SnCr2O4 (space group Ama2) / PBE+U / formation energy per atom -1.75 eV/atom
TiNbO4 (space group Cmmm) / WC / formation energy per atom -2.96 eV/atom
BaCd2Sb2 (space group P-3m1) / DFT (PBE) / volume 33.5 A^3/atom
fluorite MgF2 (space group Fm-3m) / r2SCAN+D3(BJ) / harmonic mean of the directional hole effective masses 1.911 mₑ